{"compound": "Al2AsSb", "space_group": "P-4m2", "system": "-2% uniaxial strain along [100]", "method": "GW (G0W0@PBEsol)", "computed band gap [eV]": 1.16}
{"compound": "orthorhombic Mn-Fe-Pt-Ni compound MnFePtNi", "space_group": "No. 47", "system": "ε_[100] = +2.4%, uniaxial", "method": "PBE", "lattice constant a [Å]": 3.747, "lattice constant b [Å]": 3.731, "lattice constant c [Å]": 3.761, "density [g/cm³]": 11.52, "mean distance to the nearest neighbour [Å]": 2.644, "shortest distance from Mn to its first shell of neighbours [Å]": 2.644}
{"compound": "trigonal Al3P2As", "space_group": "No. 156", "system": "-3.6% biaxial strain parallel to (0001), zero out-of-plane strain", "method": "HSE06@PBE", "computed smallest direct gap [eV]": 3.102}
{"compound": "trigonal magnesium tin zinc oxide (MgSn2ZnO4)", "space_group": "No. 156", "method": "PBEsol", "volume [Å³ per atom]": 15.1}
{"compound": "ZrVN2", "space_group": "P4/mmm", "system": "at 2.5 GPa", "method": "LDA", "density of states within about 0.2 eV of the Fermi level [states/eV per atom]": 0.712, "spin polarisation near the Fermi level [%]": 15.69, "largest spin moment on one atom [μB]": 0.331}
{"compound": "PdSn4", "space_group": "Ccce", "system": "-2.25% biaxial strain in the (100) plane, other dimensions held", "method": "PBE", "computed band gap [eV]": 0.00}
{"compound": "trigonal indium gallium aluminum phosphide (InGaAlP3)", "space_group": "No. 156", "system": "+3% biaxial strain parallel to (0001), zero out-of-plane strain", "method": "HSEsol", "computed band gap [eV]": 1.59}
{"compound": "orthorhombic Th-Au compound ThAu", "space_group": "No. 63", "method": "MACE-MPA-0 (machine-learned potential)", "volume [Å³ per atom]": 26.4}